Calculated properties

Formula	Space group	System	measured	Theory	Remark	Result
Pb2Si3C3Sn2	R3m	at 16 GPa	-	r²SCAN	-	density of states within about 0.2 eV of the Fermi level 0.260 states/eV per atom
hexagonal delafossite ScCuO2	-	-3% biaxial strain in the (0001) plane, other dimensions held	-	GGA-PBE	-	mean electron mass 1.08 m_e
Re3VP4	Pmm2	-	-	PET-OMat-S (machine-learned potential)	-	lowest optical phonon at the zone centre (negative if imaginary) 88.87 cm⁻¹
wurtzite ZnS	-	-	ZnS (zincblende, F-43m): electronic permittivity = 5.14	GGA-PBEsol	-	lowest optical phonon at the zone centre (negative if imaginary) 69.09 cm⁻¹; mean electronic relative permittivity 6.013
Al3Ti2C4	P63/mmc	-	-	PET-OMAD-S (machine-learned potential)	-	energy of formation -0.4 eV/atom
Ti2ZrBa3O9	Pmm2	+2.25% shear strain between [100] and [010]	-	GGA-PBE	-	mean electron mass 0.76 m_e
ordered Ge0.5Si0.5O2	P21	-	-	GGA-PBE	doubtful: it includes the strain energy of another functional's geometry	energy of formation -2.2 eV/atom
Sn2YNaO6	P4/mmm	-	-	SevenNet-l3i5 (machine-learned potential)	-	energy of formation -2.0 eV/atom
PbSi9	I-4m2	-	-	GGA-PBEsol	-	density 3.541 g/cm³; mean distance to the nearest neighbour 2.388 Å; lattice constant a 3.926 Å; lattice constant c 28.00 Å; mean distance from the Pb site to its 4 nearest neighbours 2.592 Å
ordered Zr0.75Ti0.25O2	I-42m	+1.5% biaxial strain in the (001) plane, other dimensions held	-	GGA-PBE	-	energy relative to the unstrained cell 8.145 meV/atom; mean in-plane stress, positive in tension 7.450 GPa
Ni6CoPd	R-3m	at 20 GPa	-	GGA-PBEsol	-	lattice constant a 3.866 Å; lattice constant c 19.00 Å; density 10.48 g/cm³; mean distance to the nearest neighbour 2.313 Å; shortest distance from Ni to its first shell of neighbours 2.282 Å; longest distance from Ni to its first shell of neighbours 2.848 Å
ordered ZrW0.5Mo0.5N2	Cm	+1% biaxial strain in the (001) plane, other dimensions held	-	r²SCAN	-	mean distance to the nearest neighbour 2.217 Å; shortest distance from Zr to its first shell of neighbours 2.250 Å; longest distance from Zr to its first shell of neighbours 2.349 Å